Computed values

formula  space group  system  theory  remark  result
CoPdPt2Cu10  Pm, No. 6  -  PBEsol  -  magnetic moment 0.12 μB/atom
(11-20) ordered LiBa0.5Sr0.5Sb surface  P-3m1, No. 164  7.2 Å thick layer  HISS  -  theoretical bandgap energy 1.43 eV
Al2Ge2O7  P21/m, No. 11  neutral Ge vacancy defect (site 1 of 2), 44-atom supercell  PBEsol  -  M_tot per cell 0.000 μ_B; maximum site-projected spin moment 0.658 μ_B
NiGeO3  R-3, No. 148  -  PET-OMat-S (machine-learned potential)  -  polycrystalline shear modulus in the Voigt-Reuss-Hill approximation 94.29 GPa; aggregate Young's modulus Y (VRH) 241.3 GPa; elastic stiffness constant C11 343.9 GPa; elastic stiffness constant C12 135.9 GPa; elastic stiffness constant C13 101.3 GPa; elastic stiffness constant C33 288.9 GPa
RuSn2  I4/mcm, No. 140  -  HISS  -  density of electronic states g(E) within roughly 0.4 eV on either side of the Fermi level 0.417 states/eV per atom; polycrystalline shear modulus in the Voigt-Reuss-Hill approximation 79.42 GPa; aggregate Young's modulus Y (VRH) 202.6 GPa; elastic stiffness constant C11 257.7 GPa; elastic stiffness constant C12 111.7 GPa; elastic stiffness constant C13 90.83 GPa
niobium(II) oxide  Pm-3m, No. 221  Nb-site Pb, 1/12 substitution  HSE06  -  substitutional energy 4.52 eV
scheelite-type BaWO4  I41/a  (001) surface, 12.5 Å film  HSE06@PBE  -  E_vac − E_CBM 1.72 eV
(110) L21 TaCo2Ga surface  -  6.2 Å thick layer  PBEsol  -  density of electronic states g(E) within roughly 0.2 eV on either side of the Fermi level 0.833 states/eV per atom; spin polarization near EF -1.80 %
cadmium diiodide  R-3m, No. 166  ultrathin sheet, layer count 3  r2SCAN+D3(BJ)  -  orientationally averaged effective hole mass (harmonic average) 0.704 m_0
ordered Cd0.875Zn0.125Se0.625Te0.375  Pm, No. 6  neutral Te self-interstitial, 32-atom supercell  HSE06  -  largest host-atom relaxation distance 1.646 Å
Ti13Ni2  P-1  Mo substituting for Ti (next to 3 Ni and 11 Ti), 7.69% Mo  LDA  -  density of electronic states g(E) within roughly 0.4 eV on either side of the Fermi level 1.330 states/eV per atom
Sn4SSe7  Cm  sheet, 1 layer  HSE03  doubtful  E_vac − E_CBM 5.11 eV
Sr3Au2Sn  P4/mmm, No. 123  -  PBEsol  -  bulk modulus B0 43 GPa
ZrNbRu2  P4/mmm, No. 123  -  r²SCAN  -  density of electronic states g(E) within roughly 0.4 eV on either side of the Fermi level 0.931 states/eV per atom
Sr4HgPb2  R-3m, No. 166  -  PBEsol  -  mean atomic volume 36.4 Å³ per atom
(100) V8Ni surface  I4/mmm, No. 139  8.7 Å thick layer  PBEsol  doubtful: the cells may be in different spin or electronic states, so their differences needn't come from the stated change  work function φ 3.90 eV